the gas-phase reaction Ge2H6 → GeH(GeH3) + H2 / transition-state theory on r²SCAN-D4//PBE0-D3(BJ) (remark: not checked against measurements) / log10 k∞ (s⁻¹) at 200 °C: -5.2 / log10 k∞ (s⁻¹) at 300 °C: -1.7 / log10 k∞ (s⁻¹) at 400 °C: 0.7
gas-phase reaction SiH2I2 → SiI2 + H2 / transition-state theory on ωB97M-V//PBE0-D3(BJ) (remark: not checked against measurements) / log10 k∞ (s⁻¹) at 200 °C: -15.6 / log10 k∞ (s⁻¹) at 300 °C: -10.5 / log10 k∞ (s⁻¹) at 400 °C: -6.8
the gas-phase reaction SiMe3(iPr) → SiHMe3 + propene / transition-state theory on PBE0-D3(BJ) (remark: not checked against measurements) / log10 k∞ (s⁻¹) at 200 °C: -27.3 / log10 k∞ (s⁻¹) at 300 °C: -20.2 / log10 k∞ (s⁻¹) at 400 °C: -15.2
the gas-phase reaction SbH2(NHMe) → SbH3 + HN=CH2 / transition-state theory on PBE0-D3(BJ) (remark: not checked against measurements) / log10 k∞ (s⁻¹) at 200 °C: -19.8 / log10 k∞ (s⁻¹) at 300 °C: -14.1 / log10 k∞ (s⁻¹) at 400 °C: -10.0
gas-phase reaction SiH3(NiPr2) → SiH(NiPr2) + H2 / transition-state theory on PBE0-D3(BJ) (remark: not checked against measurements) / log10 k∞ (s⁻¹) at 200 °C: -13.4 / log10 k∞ (s⁻¹) at 300 °C: -8.8 / log10 k∞ (s⁻¹) at 400 °C: -5.5
gas-phase reaction S(OEt)2 → SH(OEt) + MeCHO / transition-state theory on ωB97M(2)//PBE0-D3(BJ) (remark: not checked against measurements) / log10 k∞ (s⁻¹) at 200 °C: -11.5 / log10 k∞ (s⁻¹) at 300 °C: -7.2 / log10 k∞ (s⁻¹) at 400 °C: -4.1
the gas-phase reaction BiH2Et → BiH + C2H6 / transition-state theory on PBE0-D3(BJ) (remark: not checked against measurements; a structure keeps a stray imaginary mode; the products need a change of spin) / log10 k∞ (s⁻¹) at 200 °C: -2.3 / log10 k∞ (s⁻¹) at 300 °C: 0.4 / log10 k∞ (s⁻¹) at 400 °C: 2.4
gas-phase reaction P(OEt)3 → PH(OEt)2 + MeCHO / transition-state theory on ωB97M(2)//PBE0-D3(BJ) (remark: not checked against measurements) / log10 k∞ (s⁻¹) at 200 °C: -16.6 / log10 k∞ (s⁻¹) at 300 °C: -11.5 / log10 k∞ (s⁻¹) at 400 °C: -7.8
gas-phase reaction Ca(NEt2)2 → CaH(NEt2) + EtN=CHMe / transition-state theory on r²SCAN-D4//PBE0-D3(BJ) (remark: not checked against measurements; the saddle lies below the separated products) / log10 k∞ (s⁻¹) at 200 °C: 2.0 / log10 k∞ (s⁻¹) at 300 °C: 5.3 / log10 k∞ (s⁻¹) at 400 °C: 6.9
gas-phase reaction PH2(NMe2) → PH + HNMe2 / transition-state theory on r²SCAN-D4//PBE0-D3(BJ) (remark: not checked against measurements; the saddle lies below the separated products; the products need a change of spin) / log10 k∞ (s⁻¹) at 200 °C: -9.3 / log10 k∞ (s⁻¹) at 300 °C: -5.3 / log10 k∞ (s⁻¹) at 400 °C: -2.6
gas-phase reaction SeH(iBu) → SeH2 + Me2C=CH2 / transition-state theory on PBE0-D3(BJ) (remark: not checked against measurements) / log10 k∞ (s⁻¹) at 200 °C: -14.2 / log10 k∞ (s⁻¹) at 300 °C: -9.2 / log10 k∞ (s⁻¹) at 400 °C: -5.7
gas-phase reaction Hf(MeCp)Et3 → Hf(MeCp)HEt2 + C2H4 / transition-state theory on PBE0-D3(BJ)//ωB97M-V (remark: not checked against measurements; the saddle lies below the separated products) / log10 k∞ (s⁻¹) at 200 °C: -1.4 / log10 k∞ (s⁻¹) at 300 °C: 1.0 / log10 k∞ (s⁻¹) at 400 °C: 2.7
the gas-phase reaction SiH3(OSiH3) → SiH2 + SiH3(OH) / transition-state theory on ωB97M-V//PBE0-D3(BJ) (remark: not checked against measurements) / log10 k∞ (s⁻¹) at 200 °C: -23.6 / log10 k∞ (s⁻¹) at 300 °C: -17.0 / log10 k∞ (s⁻¹) at 400 °C: -12.3
gas-phase reaction B(NEtMe)3 → BH(NEtMe)2 + MeN=CHMe / transition-state theory on r²SCAN-D4//PBE0-D3(BJ) (remark: not checked against measurements) / log10 k∞ (s⁻¹) at 200 °C: -16.0 / log10 k∞ (s⁻¹) at 300 °C: -10.7 / log10 k∞ (s⁻¹) at 400 °C: -7.0
gas-phase reaction Ta(nPr)F4 → TaHF4 + propene / transition-state theory on r²SCAN-D4//PBE0-D3(BJ) (remark: not checked against measurements; the saddle lies below the separated products) / log10 k∞ (s⁻¹) at 200 °C: -1.1 / log10 k∞ (s⁻¹) at 300 °C: 1.3 / log10 k∞ (s⁻¹) at 400 °C: 3.1
gas-phase reaction AlH2(tBu) → AlH3 + Me2C=CH2 / transition-state theory on CCSD(T)//PBE0-D3(BJ) (remark: not checked against measurements) / log10 k∞ (s⁻¹) at 200 °C: -1.2 / log10 k∞ (s⁻¹) at 300 °C: 1.2 / log10 k∞ (s⁻¹) at 400 °C: 3.0